compound	symmetry	case	method	remark	result
C2F6Hg2O6S2	P-1, #2	at p = 1.5 GPa	rVV10	doubtful	hole effective mass m_h* harmonically averaged over directions 4.720 m0
CaFeAs2O6	R3, #146	-	DFT-r2SCAN	-	hole effective mass m_h* harmonically averaged over directions 3.269 m0; max. atomic spin moment m_s 4.074 μ_B; median optical transition energy 4.777 eV
In2Si2O7	C2/m	at 3 GPa	vdW-DF-cx	doubtful	hole effective mass m_h* harmonically averaged over directions 1.981 m0
RbScTe2	R-3m, #166	-	DFT-r2SCAN	-	hole effective mass m_h* harmonically averaged over directions 0.321 m0; Voigt–Reuss–Hill shear modulus 19.87 GPa; Young's modulus (Voigt–Reuss–Hill average) 49.55 GPa; c11 60.67 GPa; c12 17.56 GPa
SrMgO4	C2, #5	-	mBJ	-	hole effective mass m_h* harmonically averaged over directions 2.432 m0; median optical transition energy 12.06 eV
C5H8Te3	C2/c, #15	at p = 2 GPa	DFT (LDA)	-	hole effective mass m_h* harmonically averaged over directions 0.788 m0
GaAlPAs	P3m1, #156	biaxial ε_∥ = -1.5%, (0001) plane	MS2	-	hole effective mass m_h* harmonically averaged over directions 0.232 m0; strain energy 6.376 meV/atom; direction-averaged in-plane stress σ_ip (positive for tension) -3.088 GPa
CsNaBr2	P4/nmm	-1.5% biaxial strain in the (001) plane	DFT-r2SCAN	-	hole effective mass m_h* harmonically averaged over directions 1.252 m0; strain energy 2.443 meV/atom; direction-averaged in-plane stress σ_ip (positive for tension) -0.535 GPa
Al3In2P2Sb3	Cm	on the lattice of Al3In2As2Sb3	optB88-vdW	-	hole effective mass m_h* harmonically averaged over directions 0.121 m0
ScGeNO2	Imma	on the lattice of ScTiNO2	DFT-r2SCAN	-	hole effective mass m_h* harmonically averaged over directions 0.693 m0; median optical transition energy 6.025 eV
C4H8N2O3	P21, #4	at p = 3 GPa	SCAN	-	hole effective mass m_h* harmonically averaged over directions 2.114 m0
SnPSe	Pnna	-	rev-vdW-DF2	-	hole effective mass m_h* harmonically averaged over directions 0.451 m0
C4H4N8O2	P21/c, #14	-	rVV10	-	hole effective mass m_h* harmonically averaged over directions 2.985 m0
IrSbP	P21/c, #14	biaxial ε_∥ = +0.8%, (001) plane	DFT-HSE06	doubtful	hole effective mass m_h* harmonically averaged over directions 0.379 m0
Cs2CuAuCl6	I4/mmm, #139	-	DFT-r2SCAN	-	hole effective mass m_h* harmonically averaged over directions 0.336 m0; Voigt–Reuss–Hill shear modulus 9.41 GPa; Young's modulus (Voigt–Reuss–Hill average) 23.93 GPa; c11 33.44 GPa; c12 11.48 GPa
Ba4SbTe2I	I4/mmm, #139	-	LAK	-	hole effective mass m_h* harmonically averaged over directions 0.469 m0
CsLuCl2Br2	R3m, #160	-	r²SCAN+rVV10	-	hole effective mass m_h* harmonically averaged over directions 1.887 m0
Cs2CuAuCl2Br4	I4/mmm, #139	-	DFT-r2SCAN	-	hole effective mass m_h* harmonically averaged over directions 0.293 m0
Ag3AlGa2S6	P31c	+1.6% uniaxial strain along [11-20]	SG4	-	hole effective mass m_h* harmonically averaged over directions 0.616 m0
C5H10N10O2	P-1, #2	-	r²SCAN+D3(BJ)	-	hole effective mass m_h* harmonically averaged over directions 4.401 m0
Sn2TiO4	P42/mbc, #135	biaxial ε_∥ = +3%, (001) plane	DFT-PBEsol	-	hole effective mass m_h* harmonically averaged over directions 0.850 m0; strain energy 10.82 meV/atom; direction-averaged in-plane stress σ_ip (positive for tension) 3.881 GPa
Cu2CdSiS3Te	Cm, #8	-	PBEsol+D3(BJ)	-	hole effective mass m_h* harmonically averaged over directions 0.752 m0
chalcopyrite AgGaS2	-	-	DFT-PBEsol	-	hole effective mass m_h* harmonically averaged over directions 0.353 m0; median optical transition energy 5.156 eV
Na4HgP2	R-3m, #166	-1.5% [0001] uniaxial strain	DFT-r2SCAN	-	hole effective mass m_h* harmonically averaged over directions 0.826 m0; strain energy 1.437 meV/atom; axial stress under uniaxial loading (tensile positive) -1.317 GPa
C2H9N4O4P	Cc	-	r²SCAN+D3(BJ)	doubtful	hole effective mass m_h* harmonically averaged over directions 5.196 m0
PbSi4O9	P-6c2, #188	-	LAK	-	hole effective mass m_h* harmonically averaged over directions 2.818 m0
CsAlSe2O8	P-3m1	at 8 GPa	DFT-r2SCAN	doubtful	hole effective mass m_h* harmonically averaged over directions 1.755 m0
MgAlInHfO6	R3, #146	-	DFT-r2SCAN	doubtful: two programs disagree under PBEsol	hole effective mass m_h* harmonically averaged over directions 3.046 m0
Cd3Zn3S2Se4	Pm, #6	biaxial ε_∥ = +1.6%, (001) plane	GLLB-SC	-	hole effective mass m_h* harmonically averaged over directions 0.328 m0
InGaSSe	Pmn21, #31	biaxial ε_∥ = -2%, (001) plane	GLLB-SC	-	hole effective mass m_h* harmonically averaged over directions 0.686 m0
C18H16N4O2	P-1	at 4 GPa	rVV10	doubtful	hole effective mass m_h* harmonically averaged over directions 4.614 m0
post-perovskite CaPtO3	-	+1.5% [100]/[010] shear strain	DFT-r2SCAN	doubtful	hole effective mass m_h* harmonically averaged over directions 1.999 m0